Crystal, Space group, Case, Theory, E_vac − E_CBM [eV]
CsAgBr₂ (001) surface, "P4/nmm, No. 129", 10.1 Å thick film, PBEsol, 3.14